Calculated properties

Compound & Space group & Case & Method & Result \\
\hline
CaZn2As2 & P-3m1 & at 300 K & r²SCAN & lattice thermal conductivity 4.7 W/(m K); isotopically pure lattice thermal conductivity 4.7 W/(m K); lattice thermal conductivity in 100 nm grains 3.1 W/(m K); lattice thermal diffusivity 2.5 mm²/s; isochoric heat capacity 1.90 MJ/(m³ K); heat capacity weighted anharmonic linewidth percent of frequency 2.1 \\
FeZrTe & F-43m & at 600 K & r²SCAN & lattice thermal conductivity 11 W/(m K); isotopically pure lattice thermal conductivity 11 W/(m K); lattice thermal conductivity in 100 nm grains 8.7 W/(m K); lattice thermal diffusivity 5.0 mm²/s; isochoric heat capacity 2.20 MJ/(m³ K); heat capacity weighted anharmonic linewidth percent of frequency 1.3 \\
normal spinel MgIn2S4 & - & at 300 K & r²SCAN & lattice thermal conductivity 6.7 W/(m K); isotopically pure lattice thermal conductivity 6.7 W/(m K); lattice thermal conductivity in 100 nm grains 3.1 W/(m K); lattice thermal diffusivity 4.0 mm²/s; isochoric heat capacity 1.68 MJ/(m³ K); heat capacity weighted anharmonic linewidth percent of frequency 2.1 \\
Ba2SrF6 & Immm & at 300 K & r²SCAN & lattice thermal conductivity (a) 5.1 W/(m K); lattice thermal conductivity (b) 4.8 W/(m K); lattice thermal conductivity (c) 4.7 W/(m K) \\